First-principles data

wurtzite GaN in P63mc, Cl on N's site, charge +2, C3v symmetry | PBEsol at r2SCAN's lattice | average Cl–Ga bond length (4 bonds of the defect Cl, 72-site supercell, single k-point): 2.366 Å